According to rev-vdW-DF2, the surface reaction SiH$_2$_ads → SiH_ads + H_ads on single-crystal Mo(111) has a breaking Si-H bond distance at the TS of 1.82 Å, an absolute value of the transition-state imaginary frequency, frozen slab of 461 cm^-1, a total net Bader charge of the adsorbed species in the TS geometry of -0.72 e and a zero-point energy correction to the forward activation energy of -0.04 eV.
According to HSE06, a copper substitutional in diamond cubic Si (Fd-3m) (charge -2, spin 1/2, about Cs symmetry, nucleus: Si with 4 Si at 2.34 to 2.36 Å, 5.81 Å from the atom with the most spin) has a Voronoi spin population of the atom of 0.015 electrons, an atomic s spin population ρ$_s$ (PAW sphere) of 0.002 electrons and a spin-up minus spin-down p occupation in the atom's PAW sphere of 0.007 electrons.
At the rev-vdW-DF2//r2SCAN+rVV10 level, the reaction BuSH → SBu* + H* (by S-H scission, on the surface's metal atoms; BuSH = butanethiol) on (2×1)-O/W(110) with 1/2 ML of O at 3-fold sites (1.13 nm² cell) (remark: r2SCAN+rVV10 missed its lab check on barriers) shows an activation barrier from the adsorbed state of 0.34 eV and a transition-state energy referenced to the reactants at infinite separation of -0.89 eV.
According to harmonic transition-state theory on r2SCAN+rVV10//rev-vdW-DF2, *CH$_3$C(CH)OH → *CH$_3$C(CH)O + *H on the Al/Co-terminated CoAl(110) facet (remark: the same calculation in rev-vdW-DF2 missed its lab check on barriers; the slab's lower magnetic state isn't used) has a log10 of the forward rate constant in s⁻¹ at 200 °C of 9.7, a log10 of the forward rate constant in s⁻¹ at 300 °C of 10.3, a log10 of the forward rate constant in s⁻¹ at 400 °C of 10.7 and a log10 of the reverse rate coefficient in s⁻¹ per surface site at 300 °C, for unit coverages of the reacting species of 2.6.
At the ωB97M-V//ωB97X-D3(BJ) level, gaseous MoO2F⁺ (cation of: fluorodioxomolybdenum) shows a lowest-energy spin multiplicity of 1.
According to scalar-relativistic PBE0, an isolated pair of neutral Ne and K atoms (lowest electronic state found, relative to the separate atoms) (remark: not checked against measurements) has a V(r = 0.9 Å) of 69.62 eV, a V(r = 1 Å) of 48.69 eV, a V(r = 1.1 Å) of 35.01 eV, a V(r = 1.2 Å) of 25.08 eV, a V(r = 1.3 Å) of 17.62 eV and a V(r = 1.4 Å) of 12.13 eV.
According to rev-vdW-DF2//r2SCAN+rVV10, the etch step *AlCl2 + *Cl → AlCl3(g) (the Al is an adatom, and takes Cl from the terrace) on RuAl(110) with 6.0 Cl per nm² on the terrace (1.00 nm² cell) (remark: not checked against measurements; its electronic state is in doubt; r2SCAN+rVV10's magnetism here may be an artefact) has an E$_a$ of 0.14 eV and an overall barrier including desorption (largest rise from any state to a later one) of 2.11 eV.
According to PBE0-D3(BJ)//ωB97X-D3(BJ), gaseous CH2BrI (name: bromoiodomethane) has a vertical ionization potential of 9.44 eV.
According to LAK on r2SCAN geometries, an O atom (neighbours Zn at 2.14 Å (which has 4 O), In at 2.22 Å (5 O), In at 2.26 Å (6 O), In at 2.28 Å (6 O); 3.08 Å from the defect) at an O vacancy (charge +1; the missing O was bonded to 4 In; nearest metals In at 1.9 Å, In at 2.2 Å, In at 2.7 Å, In at 2.7 Å and Zn at 3.1 Å) in a-InZnO (In:Zn = 1:1) (remark: not checked against measurements; a learned potential made the glass; it may ionize in a larger cell; this form is never the stable one in HSE06) has a one-third of the trace of the ¹⁷O hyperfine tensor of -46.3 MHz, a ¹⁷O hyperfine principal value (smallest in magnitude) of -37.5 MHz, an intermediate-magnitude principal value of the ¹⁷O hyperfine tensor of -37.5 MHz and a principal value of A(¹⁷O) with the largest magnitude of -63.9 MHz.
At the transition-state theory on rev-vdW-DF2//r2SCAN+rVV10 level, the reaction ethanedithiol → C2H5S2* + H* (by S-H scission, opening one of the surface's Si-O bonds; ethanedithiol = 1,2-ethanedithiol) on methylated amorphous SiO2 (a model of SiOCH), with 2.8 Si-CH3 and 1.4 OH per nm² (1.45 nm² cell, gas at 10 Pa) (remark: this method missed its lab check on sticking probabilities; one patch of a glass that a learned potential made; the slab may have a lower form) shows an Arrhenius activation energy of the reaction from the adsorbed state at 250 °C of 1.33 eV, a log k (base 10, k in s⁻¹) for the surface reaction from the adsorbed state at 250 °C of -1.1, a log10 k$_r$ (reverse reaction, k$_r$ in s⁻¹) at 250 °C of 6.2 and a log10 of the forward rate per site in s⁻¹ at 250 °C, ignoring the reverse reaction of -6.7.
According to HSE06-D3(BJ)//r2SCAN+rVV10, the reaction PH3(g) + H* → PH2* + H2(g) (exchange with a surface group; the two bonds swap partners) at a surface Ge atom on H-covered Ge(110) (1.36 nm² cell) (remark: not checked against measurements) has a binding energy before reaction (negative if bound) of -0.21 eV, an E(separated products) − E(separated reactants) of -0.38 eV, an energy of reaction from isolated reactants to adsorbed products, before any product desorbs of -0.43 eV and an E$_{des}$ of the gaseous product of 0.05 eV.
At the optB88-vdW//rev-vdW-DF2 level, *Ti(NH$_2$)F$_4$ → *Ti(NH$_2$)F$_3$ + *F on the N/Ti-terminated TiN(100) facet (remark: the same calculation in rev-vdW-DF2 missed its lab check) shows an activation barrier relative to the adsorbed reactant of 1.34 eV.